r2SCAN+rVV10 gives the silver aluminum chloride AgAl₂Cl₇ (Cc) a density of 2.60 g/cm³, an energy above competing phases of 29 meV/atom and a cohesive energy of 3.57 eV/atom.